At the SevenNet-l3i5 (machine-learned potential) level, CuPt-ordered GaAlAs2 shows a wavenumber of the lowest-lying optical phonon at the Brillouin zone centre (negative if imaginary) of 69.54 cm^-1.
According to PBEsol, matlockite (PbFCl) (space group P4/nmm) (-2.25% biaxial strain in the (001) plane) has a wavenumber of the lowest-lying optical phonon at the Brillouin zone centre (negative if imaginary) of 46.44 cm^-1.
At the PBE level, HfZrO4 (space group P-4m2, tetragonal) (remark: doubtful) shows a wavenumber of the lowest-lying optical phonon at the Brillouin zone centre (negative if imaginary) of 67.21 cm^-1.
At the MACE-MPA-0+D3(BJ) (machine-learned potential) level, ScGa2AlO6 (space group R3, rhombohedral) shows a wavenumber of the lowest-lying optical phonon at the Brillouin zone centre (negative if imaginary) of 164.8 cm^-1.